HISS gives the (110) face of TiTaNiAu (P4mm) (6.7 Å thick layer) a work function Φ of 4.6 eV.